First-principles data

crystal & symmetry & method & distance to the convex hull [meV atom⁻¹] & cohesive energy E$_c$ [eV per atom] & mass density [g/cm3] \\
\hline
Y3InSe6 & Cmc21 & r²SCAN+rVV10 & 16 & 4.99 & 5.35 \\